compound; space group; case; functional; remark; result
osmium disilicide (OsSi2); Cmce, #64; Mn substitutional on Os (site 2 of 2), substituted fraction x = 1/8; DFT (r2SCAN); -; substitution energy 0.86 eV
Zn3CdSSe2Te; Pm, #6; -; PBEsol+D3(BJ); doubtful: it includes the strain energy of another functional's geometry; mixing energy relative to Cd4SSe2Te and Zn4SSe2Te in the Amm2 structure 17.24 meV atom⁻¹
EuTiO3Cl; -; thin (100)-oriented layer, roughly 9 Å in thickness, outermost O sites occupied by S; HSE12; -; electron affinity χ 5.19 eV
Cs2MgSnTe4; I-42m; (100) surface, 13.6 Å film; hybrid DFT (HSE06); -; calculated minimum direct band gap 2.239 eV